Within MACE-MPA-0 (machine-learned potential), NiPtSb2 (P-3m1, #164) is found to have a volume of 19.5 Å³ per atom.
Within r2SCAN, Al6PAs5 (C222) (+1.5% biaxial strain in the (001) plane) is found to have a volume of 22.8 Å³ per atom.
Within TPSSh, Sc5AlN6 (Pmmm, #47) is found to have a calculated band gap of 0.79 eV.
Ti3Sn2S5Se5 (P3m1, #156) (P = 2 GPa) was studied in r²SCAN+D3(BJ), where its calculated band gap equals 0.00 eV.
Within PBEsol, Ti2Co2Cu (Immm, #71) is found to have an elastic Debye temperature of 354.6 K.
Within r2SCAN, BaRhAsO6 (P312) (remark: without LO-TO splitting) is found to have a top optical phonon of 699 cm⁻¹.
CsLiMnTe2 (I-4m2) (+1.6% biaxial strain in the (001) plane) was studied in HSEsol (remark: not the ground state), where its largest spin moment on one atom equals 4.629 μB, its energy relative to the unstrained cell equals 2.190 meV/atom and its mean in-plane stress, positive in tension equals 0.675 GPa.
Within r²SCAN+D3(BJ), Ti3Te2 (I4/mmm, #139) is found to have a lattice constant a of 3.498 Å, a lattice constant c of 17.58 Å, a density of 6.160 g/cm³, a mean distance to the nearest neighbour of 2.797 Å and a mean distance from Te to its 5 nearest neighbours of 2.797 Å.
Within PET-OMat-S (machine-learned potential), TaIn3 (I4/mmm, #139) is found to have an energy of formation of 0.24 eV per atom.
Within vdW-DF2, PtPdAgIn (Pmmm) is found to have a lowest optical phonon at the zone centre (negative if imaginary) of 66.42 cm⁻¹.
MgYPt4 (F-43m, #216) was studied in HSE06 (remark: without LO-TO splitting), where its top optical phonon equals 251 cm⁻¹.
Within PBEsol, TaMo2S5Se (P3m1, #156) (remark: doubtful: it includes the strain energy of another functional's geometry) is found to have an energy of formation of -0.98 eV per atom.